First-principles data

1. hexagonal-diamond Ge (10-10) surface: DFT (r2SCAN) work function 4.6 eV [lab value: Ge (diamond, Fd-3m): work function = 5 eV]
2. Ti4N5 (130) surface (No. 87): DFT (r2SCAN) work function 3.7 eV
3. MnTh2N3 (001) surface (No. 71): DFT (PBEsol) work function 2.0 eV
4. hexagonal Cr5Si3 (P63/mcm), (11-22) surface: DFT (r2SCAN) work function 4.4 eV
5. WFe2 Laves phase (10-10) surface: DFT (r2SCAN) work function 4.5 eV
6. ZrMn4Si2 (P42/mnm), (310) surface: DFT (r2SCAN) work function 4.3 eV
7. Sc4FePd3Sb4 (210) surface (No. 215): r²SCAN+rVV10 work function 3.9 eV
8. Ca2La6YNi3N9 (010) surface (No. 12): DFT (r2SCAN) work function 2.4 eV
9. Sc4Co2Pd5Sn4 (001) surface (No. 111): DFT (r2SCAN) work function 3.9 eV
10. ScNiCuGa (110) surface (No. 216), nonmagnetic calculation: DFT (r2SCAN) work function 3.8 eV
11. Pd3Se (001) surface (No. 63): DFT (r2SCAN) work function 4.7 eV
12. Fe2IrPd (10-11) surface (No. 166): DFT (r2SCAN) work function 4.7 eV
13. BaSr3Ag4Bi4 (311) surface (No. 12): r²SCAN+rVV10 work function 3.5 eV
14. Th2Mn3Al (20-25) surface (No. 166): DFT (r2SCAN) work function 3.4 eV
15. Zn2CrN3 (Cmc21), (100) surface: DFT (r2SCAN) work function 4.5 eV
16. LaMn2SiC (100) surface (No. 63): DFT (r2SCAN) work function 3.6 eV